HfMgSc (I4mm)
functional: HSE
calculated band gap Eg: 0.00 eV

CaLa (P4/nmm)
functional: HSE
calculated band gap Eg: 0.00 eV